Simulation summary

compound  symmetry  theory  shear modulus [GPa]  tensile modulus [GPa]
rhombohedral ZnAl3ZrN5  R3m  DFT-r2SCAN  121  302
monoclinic In2Al3Sb5  C2  r²SCAN+rVV10  28  72
monoclinic Cu2ZnSiTeS3  Cm  DFT-r2SCAN  34  90
monoclinic Cd4SbP3  Pc  r²SCAN+rVV10  28  72